DFT results

1. Sr2AlTaO6 in I4/m: r2SCAN CBM effective mass 0.85 m₀
2. AlAsSiSe in P3m1, no. 156: LDA CBM effective mass 0.40 m₀
3. SnB2O3H2 in P31m, no. 157: HSE06 CBM effective mass 1.23 m₀
4. ScAl5N6 in P3m1, no. 156: PBEsol CBM effective mass 0.97 m₀
5. Al2S2BrI in Pmm2, no. 25: r2SCAN+D4 (remark: doubtful) CBM effective mass 0.43 m₀
6. AlIn3O6 in R3, no. 146: r2SCAN+rVV10 CBM effective mass 0.24 m₀
7. Au2Ga2Se3S in Cm, no. 8: PBEsol CBM effective mass 0.55 m₀
8. NiZrO3 in R-3: r2SCAN (remark: doubtful) CBM effective mass 2.41 m₀